Simulation summary

According to r2SCAN+rVV10, Mg6 cluster on Ta(110) (energetically preferred 3D or upright adsorption geometry) has a shortest Mg-Mg distance within the cluster of 2.89 Å, a shortest distance to a surface Ta atom of 2.89 Å, a net Bader charge on the cluster of 4.28 e, a net Hirshfeld spin moment on the cluster of 0.0 μB and an adhesion energy against the free cluster frozen in this shape (positive if bound) of 10.54 eV.
According to r2SCAN+rVV10, a 2-atom Mg cluster on bare InP(110) (lowest heaped or upright form) has a shortest Mg-Mg distance within the cluster of 3.08 Å, a shortest distance to a surface P atom of 2.69 Å, a net Bader charge on the cluster of 1.40 e, a net Hirshfeld spin moment on the cluster of 0.0 μB and an adhesion energy against the free cluster frozen in this shape (positive if bound) of 2.17 eV.